Calculated properties

Compound	Space group	Theory	Total magnetic moment per atom [μ_B/atom]
Sr6Bi3O	Cmc21	r2SCAN+rVV10	0.00